First-principles data

When Al in place of Hf at the 180° domain wall on (110) in polar orthorhombic (Pca21) Hf0.5Zr0.5O2 (with the tetragonal pattern reversed and the polar layers in register, cations ordered in planes that alternate along c, charge -1, defect at (0.5, 0.5, 0) of the non-polar parent's cell, one defect per 74 Å² of wall, wall moving with oxygen crossing the cation plane) is calculated with LDA on r2SCAN+rVV10 geometries (remark: not checked against measurements; depends on the cell's width; uncorrected for its images' field, which can attract the wall), the energy barrier for the DW to step through the point defect, easy direction of motion is 0.307 eV, the Ea for the wall step through the defect, harder direction is 0.531 eV, the overall activation energy for the domain wall to cross the defect, easier direction is 0.459 eV and the overall DW propagation barrier across the defect site (harder direction) is 0.618 eV. We ran DFT-PBEsol on the band of the O-C stretch of CH3 bonded to O (mixed with the skeletal bend at Si bonded to C, two O and Si; 3 modes per cell) at the reacting site after the step Si-H* + Si(nPr)(OMe)3 → Si-Si(nPr)(OMe)2* + MeOH on Si(100)-(2×1):H with one H bonded to each Si of every dimer (1.2 nm² supercell) (remark: not checked against measurements; the product may have lower forms; rough, from few k-points) and found that its sum of the two in-plane components of the infrared intensity per cell is 590 km/mol. When an N atom (in C6H20InN3; bonded to H, 2 C and In; donating an H bond to O; one of 2 alike) of reacted In(NMe2)3 (turned into C6H20InN3 (with H2 from the slab, on O)) on low-cristobalite SiO2 (101) facet terminated by single silanols at 4.9/nm² (surface coverage 0.61 nm⁻²) is calculated with r2SCAN on r2SCAN+rVV10 geometries (remark: other products may be lower), the N Bader charge (ground state) is -1.18 e, the N Bader charge (core-hole state, incl. hole charge) is -1.21 e, the Bader electrons gained by the adsorbate upon core-hole creation (overestimates the charge transfer) is 0.13 and the range of initial-state N 1s core-level shifts among like atoms (max − min) is 0.09 eV. When gaseous CF3OH (name: trifluoromethanol) is calculated with binary-encounter-Bethe (BEB) theory on Hartree-Fock orbitals with an ωB97M-V threshold (remark: not checked against measurements), the Maxwell-averaged electron ionisation rate coefficient ⟨σv⟩ at Te = 2 eV is 9.3e-18 m³/s, the Maxwell-averaged electron ionisation rate coefficient ⟨σv⟩ at Te = 3 eV is 1.6e-16 m³/s, the Maxwell-averaged electron ionisation rate coefficient ⟨σv⟩ at Te = 5 eV is 2.1e-15 m³/s and the Maxwell-averaged electron ionisation rate coefficient ⟨σv⟩ at Te = 10 eV is 2e-14 m³/s. When an adlayer of TiCp on Si-terminated C49-TiSi2(021) (axes a < c < b) (1.36 nm² surface supercell) is calculated with optB88-vdW//rev-vdW-DF2 (remark: not checked against measurements), the average formation energy per adsorbed species at 0.7 per square nanometre, referred to solid titanium and the gases CH4 and H2 is 2.84 eV, the average formation energy per adsorbed species at 1.5 per square nanometre, referred to solid titanium and the gases CH4 and H2 is 2.86 eV, the average formation energy per adsorbed species at 2.2 per square nanometre, referred to solid titanium and the gases CH4 and H2 is 3.03 eV and the average formation energy per adsorbed species at 2.9 per square nanometre, referred to solid titanium and the gases CH4 and H2 is 3.21 eV. When the Al + Si system (two neutral atoms in free space) (lowest-energy state found, zero impact parameter, as a function of c.m. collision energy) is calculated with scalar-relativistic ωB97M-V (remark: not checked against measurements), the minimum interatomic separation R_min in a collision at 1000 eV is 0.3787 Å and the minimum interatomic separation R_min in a collision at 3000 eV is 0.2321 Å. We ran DFT-r2SCAN on a defect pair of Hf-site Ta and an O self-interstitial in HfO4Zr in Pc (polar orthorhombic phase, Hf and Zr in alternate (001) planes, charge +1, at a 3-fold site of O, C1 symmetry, atom: the defect's O, with 1 O, 2 Zr and 1 Hf as neighbours) and found that its on-site force constant along the stiffest axis (all other atoms fixed) is 28.9 eV/Å², its middle eigenvalue of the on-site force-constant matrix with all other atoms held fixed is 18.2 eV/Å² and its self-force constant along the softest principal axis with the rest of the lattice frozen is 4.91 eV/Å². When attack by H2O2, with retention of its O–O bond, that ruptures the Ge–O bond of a GeCl3-OGeH3 cluster representing GeO2 in aqueous medium (plus 3 explicit H2O, etchant conc. 1 M, proceeding associatively) is calculated with PBE0-D3(BJ)/SMD//B3LYP-D4 (remark: this method missed its lab check; in ωB97M-V/SMD it lies below a neighboring minimum, so is no barrier from that side), the Gibbs free energy of TS5 (H transfer) relative to the separated reactants at 25 °C is 58.0 kJ mol⁻¹ and the Gibbs energy of the sixth transition state relative to the separated reactants (H transfer, 25 °C) is 54.5 kJ/mol. When an O atom (bonded to 1 In and 2 Zn; 2.02 Å from the defect) at interstitial H (charge +1; as a hydroxyl; nearest metals Zn at 2.5 Å, Zn at 2.6 Å, In at 2.6 Å, In at 2.6 Å and In at 2.8 Å) in non-crystalline In–Ga–Zn oxide with [In]:[Ga]:[Zn] = 5:1:6 is calculated with DFT-r2SCAN (remark: such values missed their lab check; a learned potential made the glass), the ¹⁷O quadrupole coupling C_Q (eQV_zz/h) is 3.84 MHz and the EFG asymmetry parameter η is 0.69. When Zr_Al at the 180° domain wall parallel to (21-30) in hexagonal wurtzite AlN (IDB* domain wall, kink-to-kink distance 2½ cells, step carried by the kinks already present, charge state q = +1, planar defect density of 1 per 82 Å² of wall) is calculated with HSE06 on r2SCAN+rVV10 geometries (remark: not checked against measurements; uncorrected for its images' field, which can attract the wall), the energy barrier for the DW to step through the point defect, easy direction of motion is 0.694 eV, the Ea for the wall step through the defect, harder direction is 0.705 eV, the overall activation energy for the domain wall to cross the defect, easier direction is 1.106 eV and the overall DW propagation barrier across the defect site (harder direction) is 1.112 eV. We ran PBE0-D3(BJ) on the gas-phase reaction TaF4(NHtBu) → TaF4 + NHtBu (remark: not checked against measurements) and found that its bond-breaking enthalpy at 298 K is 373.7 kJ mol⁻¹ and its ΔrS(298 K, 1 bar) is 194 J/(mol K). We ran DFT-r2SCAN on the O-site Cl dopant in amorphous InGaZnO (In/Ga/Zn = 3/1/1) (Fermi level at Ec, μ referenced to ½E[Cl2] and ½E[O2]) (remark: a learned potential made the glass; not checked against measurements; some sites trap no further electrons) and found that its standard deviation of the site-dependent formation energy for the charge state q = +1 is 0.63 eV.